First-principles data

an O dangling bond (backed by two Hf) with Cl in place of the O near the interface of amorphous HfO2 on monolayer WS2 (1.2 Å into the amorphous HfO2 from interface 1) was studied in HSE06+D3(BJ) (remark: one site in one model; not checked against measurements), where its passivation reaction energy (negative if exothermic) exchanging atoms with Cl2 molecules and O2 molecules (Fermi level at mid-gap of monolayer WS2) equals 0.14 eV.